First-principles data

1. C diffusion along the coincidence interface of Ir(111) with Ta-terminated WC-type TaN(0001), matched at 16:13 surface cells, rotated by 13.9°, TaN strained by 2.7% and 2.7%: r²SCAN (remark: this method missed its lab check; an idealized interface) energy of the substitutional C above the most stable state of C there 1.89 eV, energy of the interstitial C above the most stable state of C there 0.00 eV
2. C lattice diffusion in bcc Ta: r²SCAN (remark: this method missed its lab check) energy of the substitutional C above the most stable state of C there 3.10 eV, energy of the interstitial C above the most stable state of C there 0.00 eV